Formula	Space group	System	Method	Remark	Result
ZrSi2	Cmcm	dissolved Fe, rich limits set by the pure elements or spontaneous vacancies, ignoring other compounds	RPBE on r²SCAN geometries	the same calculation in r2SCAN missed its lab check; may not be converged with the cell's size; this route is in doubt	equilibrium activation energy Q for diffusion via Zr vacancies in the Zr-rich limit, measured from its lowest-energy site 9.59 eV; equilibrium activation energy Q for diffusion via Zr vacancies in the Si-rich limit, measured from its lowest-energy site 6.27 eV
ZrB₂	P6/mmm, hexagonal	Hf impurity, rich limits from the elemental reference phases or the onset of spontaneous vacancy formation, neglecting secondary compound phases	RPBE on r²SCAN geometries	the same calculation in r2SCAN missed its lab check; may not be converged with the cell's size; this route is in doubt	equilibrium activation energy Q for diffusion via Zr vacancies in the Zr-rich limit, measured from its lowest-energy site 10.98 eV; equilibrium activation energy Q for diffusion via Zr vacancies in the B-rich limit, measured from its lowest-energy site 7.99 eV